First-principles data

amorphous indium gallium zinc oxide with an atomic ratio of In:Ga:Zn = 1:2:1, O atom (bonded to 3 Ga and 1 Zn; to 3 Ga without the defect; 3.24 Å from the defect) at an O vacancy (charge 0; the missing O was bonded to 1 In and 2 Ga; nearest metals Ga at 1.6 Å, In at 1.9 Å, Ga at 2.4 Å, Zn at 2.8 Å and In at 3.6 Å); r2SCAN (remark: not checked against measurements; a learned potential made the glass; with the core hole its sign may differ); O 1s binding energy shift in the initial-state approximation, relative to the O mean in the pristine film -0.13 eV; change in the atom's initial-state O 1s binding energy on introducing the defect -0.23 eV
nitrided SiO2 film on the polar 4H-SiC surfaces, Si atom (bonded to 4 O at 1.57 to 1.79 Å; 2.8 Å from the defect's centre; 5.0 Å into the amorphous SiO2 from the interface at the C face (000-1) of 4H-SiC) at an O vacancy (charge +2; 2.3 Å into the amorphous SiO2 from the interface at the C face (000-1) of 4H-SiC) in a stack; HSE06 (remark: one small model of the interface); IAO partial charge on Si in the ground state 1.84 e
Ti at the Σ5 (001) twist grain boundary in fcc Al, substituting for Al, 1.25 solute atoms per nm²; r2SCAN (remark: the solute changed the boundary's structure); smallest distance between an titanium atom and any aluminum atom 2.75 Å; extra boundary-normal displacement of the grains compared with the clean boundary (positive = expansion) -0.01 Å
4H-SiC, complex of a B substitutional on Si and an O substitutional on C, 4H polytype, charge 0, Cs symmetry, local vibrational mode: the only one, mostly of atoms other than the defect's B and O, in a phonon gap; RPBE at r2SCAN's lattice (remark: its lab check passed, but had no case like this); harmonic wavenumber ν̃ 711 cm⁻¹
amorphous In-Ga-Zn oxide (In:Ga:Zn = 4:1:1), O atom (bonded to 2 In and 1 Ga; 2.74 Å from the defect) at an O vacancy holding one H (charge -1; as H on metal; the missing O was bonded to 2 In, 1 Ga and 1 Zn; nearest metals Zn at 2.0 Å, In at 2.2 Å, In at 2.3 Å, Ga at 2.5 Å and Ga at 3.3 Å); r2SCAN (remark: not checked against measurements; a learned potential made the glass; it may ionize in a larger cell; metals trap two of the electrons, and in HSE06 such forms are almost never as stable as charge +1; without the cell's charged background, about 0.2 eV higher per unit of positive charge; with the core hole its sign may differ); O 1s binding energy shift in the initial-state approximation, relative to the O mean in the pristine film -0.22 eV; change in the atom's initial-state O 1s binding energy on introducing the defect -0.33 eV
AlRh (Pm-3m), zinc impurity atoms dissolved, chemical potentials bounded by the elemental phases or spontaneous vacancy formation, competing compounds not considered; r2SCAN (remark: this method missed its lab check); equilibrium E_a for Al-vacancy-assisted diffusion from the ground-state site, Rh-rich 2.25 eV; activation energy for Al-vacancy-mediated diffusion at equilibrium under Al-rich conditions, referenced to the most stable site 4.04 eV
(111) facet of In2O3 in the bixbyite structure, hydroxylated to 3.4 bridging OH per nm², C atom (in C12H33HfN4; bonded to 2 H, N and C; C-N 1.49 Å, C-C 1.52 Å; one of 2 alike) of reacted Hf(NEtMe)4 (turned into C12H33HfN4 (with H from the slab, on O)), adsorbed at a surface density of 0.56 × 10¹⁴ per cm²; PBEsol ΔSCF on r2SCAN+rVV10 geometries (remark: its lab check passed, but had no case like this; other products may be lower); C 1s BE (vs. E_vac of the adsorbate-free surface, one-point calibration to experiment) 290.36 eV
diamond cubic Si, complex of substitutional Pt and substitutional Se, lowest formation energy configuration for each q; DD-r2SCAN (remark: the spin is unsure); V_rel (q = 0) 2.1 Å^3; minimum dE_f/dε over defect orientations for biaxial tensile strain in the (001) plane, charge state 0 -57 meV/%; max. slope of formation energy vs. (001) biaxial tensile strain across orientational variants of the defect, charge 0 65 meV/%; strain sensitivity of the defect formation energy under [110] uniaxial tensile stress, signed minimum over orientations (q = 0) -58 meV/%; dE_f/dε for uniaxial stress ∥ [110] (ε > 0 in tension, q = 0, max. over orientations) 119 meV/%
the reactant complex of the gas-phase protolysis RuF5 + CH3CH(CH3)OH → Ru(CH3CH(CH3)O)F4 + HF, quartet; r2SCAN-D4//ωB97X-D3(BJ) (remark: not checked against measurements); enthalpy relative to the separated reactants at 298 K -175.3 kJ mol⁻¹
reaction Ni(CH2CHCH2)(Cp)* → Ni(Cp)* + CH2CHCH2* on Si-terminated NiSi2(111) precovered with 15.6 Ni per nm², surface cell area 1.15 nm²; rev-vdW-DF2 (remark: DFT didn't follow the whole path); r(Ni···C) of the scissile bond in the transition structure 2.10 Å; magnitude of the imaginary frequency at the transition state in the rigid-slab approximation 74 cm⁻¹; net charge on the adsorbate at the saddle point (Bader partitioning) -0.34 e; change in forward activation energy on including zero-point energy 0.02 eV
NbC (Fm-3m), vacancy-assisted Pd migration, C sublattice, paired with V_C, rich limits at the elemental references or the onset of spontaneous vacancy formation, other compounds not considered; r2SCAN (remark: this method missed its lab check; diffusion in real samples may be far faster); diffusion activation energy at the equilibrium vacancy concentration under Nb-rich conditions 3.08 eV; diffusion activation energy at the equilibrium vacancy concentration under C-rich conditions 3.15 eV
second intermediate in the aqueous cleavage of the Si-O bond of Si((CH2)3NH2)(OH)2-OSiH3 (a cluster model of a low-k film or a silane's monolayer) by acid hydrolysis with H3O⁺, 3 further explicit waters, etchant at 1 mol/L, associative path; at this point: adduct; B3LYP-D4/C-PCM; interatomic distance r(Si-O) for the bond to the departing group 1.774 Å
SiH3SiH2 adsorbed on Ru/Si-terminated CsCl-type RuSi(110) precovered with 16.5 Ru per nm², surface cell area 0.97 nm²; rev-vdW-DF2 (remark: this method missed its lab check on clean surfaces; the program warned about an electronic state; an adsorbed state may be short-lived; a bond is so stretched that an adsorbate may be little more than its pieces); E_ads − E_ads(clean surface), positive if weaker 0.05 eV
amorphous In-Zn oxide (In:Zn = 2:1), O atom (bonded to 2 In and 2 Zn at 1.93 to 2.42 Å), defect-free, quenched sample 6; HSE06 on r2SCAN geometries (remark: such values missed their lab check; a learned potential made the glass); ¹⁷O quadrupolar coupling constant C_Q 6.02 MHz
O_i in a-In-Zn-O (In:Zn = 1:1), at a site where it rests at charge 0 as a peroxide ion, with O bonded to In at 2.19 Å, In at 2.23 Å, In at 2.30 Å, and O bonded to Zn at 1.99 Å, In at 2.27 Å; HISS (remark: a learned potential made the glass; not checked against measurements, and a related check on crystals missed; a single hole may be bound too weakly; one site in one model; includes a lasting rearrangement of the glass); (-/2-) charge transition level above the VBM 0.86 eV
gas-phase protonolysis Ta(N(CH3)2)5 + H2O2 → Ta(N(CH3)2)4(OOH) + HN(CH3)2; ωB97M-V//ωB97X-D3(BJ) (remark: this method missed its lab check on activation energies; part of the path wasn't followed, so the barrier may be higher); enthalpy of activation at 298 K (singlet pathway, from separated reactants) -40.5 kJ mol⁻¹